Simulation summary

gaseous NbF5(NMe3)⁺, doublet, in loosely held pieces, cation of: pentafluoro(trimethylamine)niobium by ωB97X-D3(BJ) => shortest Nb-F distance 1.824 Å, Nb-N distance 4.689 Å